ordered CuTe0.5S0.5 (P-4m2) by r2SCAN+rVV10 => magnetic moment 0.00 μ_B/atom
TiMnH (P4/mmm), spin-restricted by r2SCAN => E_form -0.15 eV/atom